[DD-r2SCAN] α-quartz silicon(IV) oxide, C–Ge complex (C(Si)–Ge(Si)), net spin 0 μB at charge 0 and 1 μB at charge -1 (remark: one charge is never the lowest (negative U); such values missed their lab check): vertical photoionization energy (electron release from charge -1) = 4.84 eV, vertical emission energy if radiative (hole capture at charge -1) = 5.74 eV
[HISS] diamond cubic Si (Fd-3m), S on Si's site next to Sb on Si's site, net spin 0 μB at charge +1 and 1 μB at charge 0 (remark: it has rearranged away from the named sites; depends on the cell's size; such values missed their lab check): vertical photoionization energy (electron release from charge 0) = 0.08 eV, vertical emission energy if radiative (hole capture at charge 0) = 1.33 eV, vertical photoionization energy (hole release from charge +1) = 1.39 eV
[DD-r2SCAN] indium gallium zinc oxide (InGaZnO4) (P2/m, No. 10), N–Zn complex (N(O)–Zn(Ga)), with its cations ordered, on the O site with 1 Ga + 3 In neighbours at a mean 2.15 Å, net spin 1 μB at charge +3 and 2 μB at charge +2, in a metastable form at charge +2 (remark: it has rearranged away from the named sites; an unsure charge correction; such values missed their lab check): vertical photoionization energy (electron release from charge +2) = 1.84 eV, vertical emission energy if radiative (hole capture at charge +2) = 2.24 eV
[HSE06] α-gallium mononitride, F–S complex (F(N)–S(N)), net spin 0 μB at charge +3 and 1 μB at charge +2, in a metastable form at charge +3 (remark: one charge is never the lowest (negative U); the pair isn't bound at some charges; such energies were too low in their lab check): vertical photoionization energy (electron release from charge +2) = 2.57 eV, vertical emission energy if radiative (hole capture at charge +2) = 0.64 eV
[r2SCAN] hexagonal La2O3 (P-3m1), Hf on La's site, net spin 1 μB at charge 0 and 0 μB at charge -1, in a metastable form at charge 0 (remark: one charge is never the lowest (negative U); such energies were too low in their lab check): vertical photoionization energy (electron release from charge -1) = 0.82 eV
[HSE06] β-gallium sesquioxide, C–vacancy complex (C(O)–V(O)), on the O site with 3 Ga neighbours at a mean 1.91 Å and the O site with 4 Ga neighbours at a mean 2.01 Å, net spin 0 μB at charge 0 and 1 μB at charge -1 (remark: one charge is never the lowest (negative U); such energies were too low in their lab check): vertical photoionization energy (electron release from charge -1) = 2.04 eV
[HSE06] wurtzite aluminium nitride, substitutional Cl on the N site, net spin 0 μB at charge +2 and 1 μB at charge +1 (remark: such energies were too low in their lab check): vertical photoionization energy (electron release from charge +1) = 2.28 eV, vertical emission energy if radiative (hole capture at charge +1) = 3.32 eV
[r2SCAN] diamond (carbon), nitrogen–vacancy centre (N(C)–V(C)), net spin 2 μB at charge -1 and 1 μB at charge -2 (remark: such energies were too low in their lab check): vertical photoionization energy (electron release from charge -2) = 0.14 eV, vertical emission energy if radiative (hole capture at charge -2) = 4.21 eV
[HSE06] hafnium zirconate (HfZrO4) (Pc, No. 7), F–H complex (F(O)–H(i)), on the O site with 1 Hf + 2 Zr neighbours at a mean 2.11 Å, net spin 1 μB at charge +1 and 0 μB at charge 0, in a metastable form at charge 0 (remark: one charge is never the lowest (negative U); such energies were too low in their lab check): vertical photoionization energy (electron release from charge 0) = 1.73 eV
[HSE06] diamond-cubic germanium (Fd-3m, No. 227), B–N complex (B(Ge)–N(Ge)), net spin 2 μB at charge -2 and 1 μB at charge -3 (remark: one charge is never the lowest (negative U); the spin is unsure; a lower electronic state was found; it has rearranged away from the named sites; the pair isn't bound at some charges; such energies were too low in their lab check): vertical photoionization energy (electron release from charge -3) = 0.35 eV, vertical emission energy if radiative (hole capture at charge -3) = 0.44 eV, vertical photoionization energy (hole release from charge -2) = 0.78 eV
[HSE06] tetragonal SrTiO3 (I4/mcm), Pd on Ti's site, net spin 0 μB at charge 0 and 1 μB at charge -1 (remark: depends on the cell's size; may include a distortion of the host itself; such energies were too low in their lab check): vertical photoionization energy (electron release from charge -1) = 2.32 eV, vertical emission energy if radiative (hole capture at charge -1) = 1.04 eV
[DD-r2SCAN] baddeleyite (zirconium(IV) oxide), substitutional Sn on the Zr site, net spin 1 μB at charge +1 and 0 μB at charge 0 (remark: the host also self-traps holes; such values missed their lab check): vertical photoionization energy (hole release from charge +1) = 1.99 eV
[HISS] α-aluminum(III) oxide, substitutional Hg on the Al site, net spin 0 μB at charge -1 and 1 μB at charge -2 (remark: such values missed their lab check): vertical photoionization energy (electron release from charge -2) = 2.75 eV, vertical emission energy if radiative (hole capture at charge -2) = 6.70 eV
[r2SCAN] monoclinic hafnium(IV) oxide, W–vacancy complex (W(Hf)–V(Hf)), net spin 2 μB at charge +2 and 1 μB at charge +1 (remark: the same atoms are lower as another defect; the pair isn't bound at some charges; the host also self-traps holes; such energies were too low in their lab check): vertical photoionization energy (hole release from charge +2) = 1.60 eV
[r2SCAN] disilicon dinitride oxide (Si2N2O) (Cmc2_1, No. 36), substitutional Sb on the Si site, net spin 1 μB at charge -2 and 0 μB at charge -3, in a metastable form at charge -3 (remark: one charge is never the lowest (negative U); the same atoms are lower as another defect; such energies were too low in their lab check): vertical photoionization energy (electron release from charge -3) = 1.91 eV, vertical emission energy if radiative (hole capture at charge -3) = 3.72 eV
[HSE06] 4H-carborundum, H–O complex (H(i)–O(i)), net spin 1 μB at charge 0 and 0 μB at charge -1, in a metastable form at charge -1 (remark: one charge is never the lowest (negative U); one charge would lose its carrier to a band; such energies were too low in their lab check): vertical photoionization energy (electron release from charge -1) = 0.69 eV, vertical emission energy if radiative (hole capture at charge -1) = 2.45 eV